First-principles data

Formula	Space group	Case	Theory	Remark	Surface energy [J/m²]
MnCoB4	Pmm2	(1 1 0) slab, 9.4 Å film	RPBE	doubtful: it includes the strain energy of another functional's geometry	2.17